crystal, case, method, remark, result
"SnO2(110) (rutile, initially clean) + 0.8 HCl(ads) per nm²", 1.29 nm² surface cell, RPBE//r2SCAN+rVV10, sensitive to the slab's thickness, "E_vac(modified) − E_vac(unmodified), each relative to the potential deep in the slab 0.03 eV"
amorphous Ga-Zn mixed oxide with a molar Ga-to-Zn ratio of 1:2, "O atom (bonded to 1 Ga and 3 Zn; 3.95 Å from the defect) at interstitial H (charge -1; as H on metal; nearest metals Zn at 1.6 Å, Zn at 1.8 Å, Ga at 2.8 Å, Ga at 2.9 Å and Ga at 3.1 Å)", r2SCAN, "not checked against measurements; a learned potential made the glass; usually not the lowest form at this charge; without the cell's charged background, about 0.2 eV higher per unit of positive charge; with the core hole its sign may differ", O 1s BE shift (initial state only) vs. mean O BE of the defect-free film 0.37 eV; defect-induced initial-state shift in the O 1s binding energy of the same atom -0.01 eV
gas-phase reaction SiBr2I2 → SiBr2I + I, -, RPBE//PBE0-D3(BJ), -, Δ_rH(298 K) 231.6 kJ/mol
amorphous In-Zn oxide (In:Zn = 1:2), "O atom (bonded to 3 Zn; 3.53 Å from the defect) at an O vacancy (charge 0; the missing O was bonded to 3 In and 1 Zn; nearest metals In at 1.2 Å, Zn at 2.1 Å, In at 2.3 Å, In at 3.1 Å and In at 3.2 Å)", LAK on r2SCAN geometries, such values missed their lab check; a learned potential made the glass; the structure isn't a minimum in HSE06, nuclear quadrupole coupling constant C_Q of ¹⁷O 4.76 MHz
amorphous In-Ga-Zn oxide (In:Ga:Zn = 2:1:1), "O atom (bonded to 2 In and 1 Ga; 3.05 Å from the defect) at interstitial H (charge +1; as a hydroxyl; nearest metals In at 2.7 Å, In at 2.7 Å, In at 2.8 Å, In at 3.2 Å and Ga at 3.4 Å)", HSE06 on r2SCAN geometries, such values missed their lab check; a learned potential made the glass, nuclear quadrupole coupling constant C_Q of ¹⁷O 4.29 MHz
gas-phase dissociation Ru(tBu-dad)⁻ → Ru + tBu-dad⁻, "tBu-dad: 1,4-di-tert-butyl-1,4-diazabutadiene", ωB97M-V//ωB97X-D3(BJ), not checked against measurements; an atom's spin-orbit lowering may be too small, ΔE_diss(0 K) 2.67 eV
wurtzite GaN co-doped with Zn (4.17% of cation sites) and Ta (2.08% of cation sites), "fully relaxed Ga45Zn2TaN48 supercell, one special quasi-random structure", LDA, not checked against measurements, lattice constant a 3.162 Å; lattice constant c 5.148 Å
aqueous species TiO(OH)4²⁻, "distorted square pyramidal, S = 0", B3LYP-D4/C-PCM with no outer waters, -, bond length r(O-H) at the H bearing the most positive charge 0.968 Å; zero-point vibrational energy (ZPVE) 137.0 kJ/mol; CN of Ti 5
"hexafluoroacetylacetone (enol) adsorbed on Co(0001), with a full layer of H in fcc hollows", "intact molecule, surface coverage 1.19 nm^-2", r2SCAN+rVV10, -, "min. nonbonded d(F···Co), F in adsorbate, Co in surface 3.36 Å"
a 4-layer stack of WS2 in AbA BcB AbA BcB stacking, "sites lettered from the bottom, anions in capitals", LDA, not checked against measurements; the LDA lacks long-range dispersion, interlayer binding energy per interface 12.10 meV/Å^2
4H-silicon carbide, "Cr atom occupying a Si lattice site, 4H polytype, charge -1, spin 3/2, on the quasi-cubic site of Si, about Cs symmetry, nucleus: C with 3 Si at 1.83 to 1.86 Å and 1 Cr at 2.00 Å, 2.0 Å from the atom with the most spin, mean of 2 alike", r2SCAN on HSE06 geometries, -, N↑ − N↓ in the atom's Voronoi cell -0.018 electrons
substitutional Si on Sc sites at the Σ5 (210)[001] STGB in L1₂ Al3Sc, areal solute density 0.89 atoms/nm², PBEsol + Landauer transport, the same calculation in r2SCAN missed its lab check on pure metals' clean boundaries; may not be converged, segregation-induced change in GB specific resistance 0.31 fΩ m²; Sharvin-corrected specific resistance 1.78 fΩ m²; mean electron reflectance 50.8 %; Landauer–Büttiker conductance per unit area 0.2847 ×10¹⁵ S/m²